{"compound": "orthorhombic antipolar HfO2 (space group No. 61, Pbca) containing yttrium on 6.25% of its cation sites and charge-balancing oxygen vacancies on 1.56% of its O sites", "system": "clamped to the polar phase's (111) plane at -3% biaxial strain, in its own lowest orientation, one quasi-random Hf30Y2O63 cell", "method": "r²SCAN+rVV10", "average effective coordination number of Y": 6.8, "mean Y bond length [Å]": 2.255, "average effective coordination number of Hf": 6.6, "mean Hf bond length [Å]": 2.106, "average effective coordination number of O": 3.4, "mean O bond length [Å]": 2.111}